DFT results

Task: estimate the r2SCAN molecular dynamics result for the recoil ejection of Br from the surface of aminated monoclinic HfO2(001), with 3.8 bridging NH2 and 3.8 bridging OH per nm², then modified (NH2 replaced by Br: 0.9 per nm²) (single trajectory, Br bonded to 1 surface Hf atom and 0.19 Å lower than the highest atom, given 5.912 eV of kinetic energy along the outward normal, 1.06 nm² supercell, T = 0 K).
Answer: maximum attractive force on the departing Br atom 1.25 eV/Å, upward displacement of the Br atom at maximum force 0.71 Å, outgoing angle θ_out measured from the normal as the Br gets clear of the surface 4 degrees, parallel kinetic energy E∥ of Br on clearing the surface 0.01 eV, total kinetic energy of the slab atoms at the moment the Br comes clear 0.14 eV and maximum substrate atom displacement at the moment of Br escape 0.64 Å